Simulation summary

[DFT (r2SCAN)] Tb3AuO6 (space group P-1): ΔE_f = -3.0 eV per atom
[the study of doping limits (r²SCAN+rVV10, against HSE06's band edges)] Tl8PbSnTe6 (space group I4/m): n-type doping limit (E_CBM − E_F) = 0.46 eV, p-type doping limit relative to the valence band maximum = -0.16 eV
[DFT (r2SCAN)] YHf3N4 (space group C2/m): modulus of elasticity in shear = 170 GPa, elastic modulus = 415 GPa
[hybrid DFT (HSE06)] zinc blende AlAs: calculated minimum direct band gap = 2.96 eV, calculated SOC-corrected band gap = 1.97 eV [lab value: smallest direct gap 2.95 eV (cubic), band gap 2.15 eV (zincblende, 300 K, indirect)]
[DFT (PBEsol)] Sc3RhO (space group Cmcm): average volume per atom = 16 Å³ per atom
[DFT (r2SCAN)] TcZn15Sn16As24N8 (space group P1): modulus of elasticity in shear = 38 GPa, elastic modulus = 97 GPa
[DFT (r2SCAN)] Sc4GeTe4 (space group R-3m): volumetric mass density = 5.05 g cm⁻³, energy relative to competing phases = 49 meV atom⁻¹, cohesive energy = 4.52 eV per atom, density of states at the Fermi level = 0.09 per eV per atom
[DFT (r2SCAN)] Ti2Nb2C3 (space group R-3m), no spin: average volume per atom = 12 Å³ per atom
[hybrid DFT (HSE06)] zinc blende CdTe (space group F-43m): calculated minimum direct band gap = 1.51 eV, calculated SOC-corrected band gap = 1.21 eV [lab value: band gap 1.56 eV (0 K), band gap 1.5 eV (zinc blende)]
[DFT (r2SCAN)] Ba3FeTa2O9 (space group P-3m1): modulus of elasticity in shear = 66 GPa, elastic modulus = 172 GPa
[DFT (r2SCAN)] ordered Mg2.5Cd0.0625Zn0.4375N2 (space group Imm2), (010) slab: ionization potential (IP) = 3.5 eV
[DFT (r2SCAN)] Mn3Pt5 (space group Cmmm), (001) slab: surface energy γ = 2.1 J/m2